Within DFT-HSE06, a nitrogen-on-selenium substitution in YPSe3S (No. 2) (2i Wyckoff site with reduced coordinates (0.12, 0.53, 0.77)) (remark: further charges may be stable) is found to have a (+/-) transition level above the valence band of 0.57 eV and a (+/-) transition level below the conduction band of 1.58 eV.